Relaxed structures from a DFT study of a free-standing (001) film of 6 cation layers cut from θ (C2/m) Al2O3; indexed on a 11.8 × 2.9 × 5.6 Å cell, at -2% biaxial strain, bare

They can include metastable forms, forms that only their symmetry keeps from distorting, and reference structures, such as a clean host or a free molecule. Many lattices were held, and may come from another functional. Learned potentials proposed many of the starting structures, and made any amorphous part.

A film (12 Al and 18 O atoms), relaxed in r2SCAN+rVV10:
30
Lattice="2.8456 0 0 1.4228 5.768 0 0 0 30.6" pbc="T T F"
O 2.845 1.739 7.017
Al 1.422 1.281 7.74
O 2.845 5.259 8.226
Al 1.422 4.4 9.014
O 1.422 2.483 9.311
O 2.845 4.27 10.364
Al 2.845 2.478 10.679
O 2.845 0.655 10.918
Al 2.845 5.603 11.483
O 1.422 2.659 11.904
O 2.845 5.168 13.166
Al 1.423 2.432 13.62
O 2.845 1.5 13.973
Al 1.423 5.483 14.335
O 1.423 3.671 14.917
O 2.845 5.621 15.683
Al 2.845 3.809 16.265
O 2.845 2.024 16.627
Al 1.423 1.092 16.98
O 1.423 4.124 17.434
O 1.423 0.864 18.696
Al 1.423 3.689 19.117
O 2.845 2.869 19.682
Al 2.845 1.046 19.921
O 1.423 5.022 20.237
O 1.422 1.041 21.289
Al 2.845 4.892 21.586
O 1.422 4.033 22.374
Al 1.423 2.243 22.86
O 2.845 1.785 23.583

A film (12 Al and 18 O atoms), relaxed in r2SCAN+rVV10:
30
Lattice="2.8456 0 0 1.4228 5.768 0 0 0 29.9" pbc="T T F"
O 2.815 1.664 7.015
Al 1.392 1.203 7.736
O 2.815 5.178 8.215
Al 1.393 4.317 9.002
O 1.393 2.403 9.308
O 2.815 4.192 10.352
Al 2.815 2.402 10.679
O 2.816 0.58 10.913
Al 2.815 5.524 11.471
O 1.393 2.585 11.904
O 2.816 5.078 13.15
Al 1.393 2.361 13.624
O 2.816 1.426 13.972
Al 1.393 5.4 14.316
O 1.393 3.591 14.935
O 2.816 5.56 15.639
Al 2.815 3.761 16.299
O 2.817 1.959 16.678
Al 1.394 0.998 16.941
O 1.392 4.155 17.432
O 1.395 0.554 18.643
Al 1.391 3.842 19.174
O 2.813 2.876 19.409
Al 2.816 1.064 19.764
O 1.407 4.948 20.622
O 1.384 1.296 20.957
Al 2.795 5.289 21.917
Al 1.689 2.142 22.483
O 3.064 3.27 22.587
O 2.663 0.453 22.885
